DFT results

1. intermetallic Ti3Mo2 (I4/mmm, no. 139): PET-OMAD-S (machine-learned potential) elastic constant C44 0.64 GPa, Poisson's ratio (Hill average) 0.469
2. hafnium tantalum carbide HfTaC2 (P4/mmm, no. 123): PET-OMAD-S (machine-learned potential) elastic constant C44 128.0 GPa, Poisson's ratio (Hill average) 0.240, longitudinal speed of sound in a polycrystal 5.959 km/s, transverse speed of sound in a polycrystal 3.484 km/s, elastic Debye temperature 509.6 K
3. Ge2 S3 Sr1 (P-3m1, no. 164): PET-OMat-S (machine-learned potential) elastic constant C44 50.00 GPa, Poisson's ratio (Hill average) 0.241, longitudinal speed of sound in a polycrystal 5.149 km/s, transverse speed of sound in a polycrystal 3.006 km/s, elastic Debye temperature 349.9 K
4. francium yttrium oxide FrYO2 (P63/mmc, no. 194): PET-MAD-S 1.6 (machine-learned potential) elastic constant C44 10.16 GPa, Poisson's ratio (Hill average) 0.344, longitudinal speed of sound in a polycrystal 4.303 km/s, transverse speed of sound in a polycrystal 2.097 km/s, elastic Debye temperature 260.0 K
5. Ge1 Hg2 Te4 (I-42m, no. 121): MACE-MPA-0 (machine-learned potential) elastic constant C44 15.67 GPa, Poisson's ratio (Hill average) 0.222, longitudinal speed of sound in a polycrystal 2.192 km/s, transverse speed of sound in a polycrystal 1.310 km/s, elastic Debye temperature 130.2 K
6. strontium silver phosphide SrAgP (P-6m2, no. 187): PET-OMAD-S (machine-learned potential) elastic constant C44 24.60 GPa, Poisson's ratio (Hill average) 0.263, longitudinal speed of sound in a polycrystal 4.338 km/s, transverse speed of sound in a polycrystal 2.461 km/s, elastic Debye temperature 287.4 K
7. Na4BaBi2 (R-3m): vdW-DF-cx elastic constant C44 11.68 GPa, Poisson's ratio (Hill average) 0.227, longitudinal speed of sound in a polycrystal 2.920 km/s, transverse speed of sound in a polycrystal 1.734 km/s, elastic Debye temperature 178.1 K
8. ordered Rb0.5K0.5ZnSb (P-3m1, no. 164): PET-OMat-S (machine-learned potential) elastic constant C44 9.90 GPa, Poisson's ratio (Hill average) 0.195, longitudinal speed of sound in a polycrystal 3.339 km/s, transverse speed of sound in a polycrystal 2.054 km/s, elastic Debye temperature 209.2 K
9. Au1 Sb1 Se2 (R-3m, no. 166): PET-OMat-S (machine-learned potential) elastic constant C44 2.55 GPa, Poisson's ratio (Hill average) 0.435, longitudinal speed of sound in a polycrystal 2.703 km/s, transverse speed of sound in a polycrystal 0.917 km/s, elastic Debye temperature 97.66 K
10. cesium cadmium phosphide CsCdP (P4/nmm, no. 129): PET-MAD-S 1.6 (machine-learned potential) elastic constant C44 15.46 GPa, Poisson's ratio (Hill average) 0.218, longitudinal speed of sound in a polycrystal 2.970 km/s, transverse speed of sound in a polycrystal 1.784 km/s, elastic Debye temperature 189.6 K
11. intermetallic TiTa5Pt2 (P-4m2, no. 115): EAM (force field) elastic constant C44 28.13 GPa, Poisson's ratio (Hill average) 0.374, longitudinal speed of sound in a polycrystal 3.836 km/s, transverse speed of sound in a polycrystal 1.722 km/s, elastic Debye temperature 220.7 K
12. In3B3AlAs7 (R3m): MACE-MPA-0 (machine-learned potential) elastic constant C44 16.47 GPa, Poisson's ratio (Hill average) 0.357, Vickers hardness (empirical estimate) 3.135 GPa, longitudinal speed of sound in a polycrystal 4.308 km/s, transverse speed of sound in a polycrystal 2.034 km/s, elastic Debye temperature 243.4 K
13. ordered Hg0.8Zn0.2S (R3m, no. 160): GGA-PBEsol elastic constant C44 15.82 GPa, Poisson's ratio (Hill average) 0.372, longitudinal speed of sound in a polycrystal 3.474 km/s, transverse speed of sound in a polycrystal 1.567 km/s, elastic Debye temperature 182.2 K
14. ordered Hg0.75Zn0.25Se (I-42m, no. 121): DFT-LDA elastic constant C44 26.44 GPa, Poisson's ratio (Hill average) 0.364, longitudinal speed of sound in a polycrystal 3.302 km/s, transverse speed of sound in a polycrystal 1.526 km/s, elastic Debye temperature 171.9 K
15. barium iridium rhodium phosphide BaIrRhP2 (I-4m2, no. 119): PET-OMat-S (machine-learned potential) elastic constant C44 29.28 GPa, Poisson's ratio (Hill average) 0.286, longitudinal speed of sound in a polycrystal 4.218 km/s, transverse speed of sound in a polycrystal 2.308 km/s, elastic Debye temperature 281.3 K
16. CsLiHgS2 (I-4m2): PET-MAD-S 1.6 (machine-learned potential) elastic constant C44 12.59 GPa, Poisson's ratio (Hill average) 0.251, longitudinal speed of sound in a polycrystal 3.016 km/s, transverse speed of sound in a polycrystal 1.740 km/s, elastic Debye temperature 193.8 K